Simulation summary

r2SCAN+rVV10 gives a surface Al atom (bonded to 3 O, and to Cl of the adsorbate; 0.2 Å below the adsorbate-free surface's top heavy atom) beside intact adsorbed AlMe2Cl on bare amorphous Al2O3 (coverage 0.90 per nm²) (remark: one small patch, and a learned potential made the glass; at best metastable, as a reacted form is lower) a shortest bond length Al-O of 1.69 Å, a longest bond length Al-O of 1.77 Å and a bond length Al-Cl (to the adsorbate) of 2.25 Å.